Formula; Space group; Theory; V/N [Å^3/atom]
ordered InP0.5Sb0.5; R3m, no. 160; DFT (PBEsol); 29.9